Calculated properties

compound & case & method & remark & relaxation energy (charge 0, from the geometry of charge -1) [eV] & Huang Rhys factor (charge 0, from the geometry of charge -1) & effective phonon energy (charge 0, along the 0/-1 configuration coordinate) [meV] & relaxation energy (charge -1, from the geometry of charge 0) [eV] & Huang Rhys factor (charge -1, from the geometry of charge 0) & effective phonon energy (charge -1, along the 0/-1 configuration coordinate) [meV] \\
\hline
cubic yttrium(III) oxide & nitrogen-for-oxygen substitution, total magnetic moment 1 μB for q = 0 and 0 μB for q = -1 & HSE06 & such values missed their lab check & 1.07 & 25 & 37 & 1.10 & 25 & 38 \\